{"formula": "HfCo4As2", "sg": "P4_2/mnm", "case": "(100) surface plane, film 10.4 angstroms in thickness", "xc": "r2SCAN meta-GGA", "remark": "doubtful", "surface energy [J/m²]": 1.66}
{"formula": "TiIrZnGa", "sg": "F-43m", "case": "(110) surface, 10.8 Å film", "xc": "r2SCAN+SOC", "remark": "doubtful: it includes the strain energy of another functional's geometry", "surface energy [J/m²]": 1.62}